compound  space group  case  theory  result
SrEu3Mg4  P4/mmm  -  PBEsol  elastic stiffness c13 19.73 GPa; elastic stiffness c33 33.53 GPa; elastic stiffness c44 27.86 GPa; largest atomic spin magnetic moment 6.950 μB; ν (Hill average) 0.233; speed of sound (longitudinal, polycrystalline) 3.291 km/s
Cu9AuSn2  P4/mmm  -  PET-OMat-S (machine-learned potential)  lowest q = 0 optical phonon frequency ν_opt (minus sign if imaginary) 57.17 cm⁻¹
CoNi2Cu3Al6  Pm  +4.5% biaxial strain in the (001) plane, other dimensions held  r2SCAN  magnetization M 0.07 Bohr magnetons per atom
Ag2HgGeS2Te2  Aem2  -  TASK  computed energy band gap 0.92 eV
Ga8TeSe4S3  P3m1  -2.4% biaxial strain in the (0001) plane  evGW0@r²SCAN  computed energy band gap 1.05 eV
NbMo6Cr  Cmmm  -  SevenNet-0 (machine-learned potential)  bulk elastic modulus 231 GPa
Nb2IrGe2  P4/mbm  -  PBEsol  computed energy band gap 0.00 eV
Cd2Sn2STe3  P4mm  -  PET-OMat-S (machine-learned potential)  formation energy from the elements -0.31 eV per atom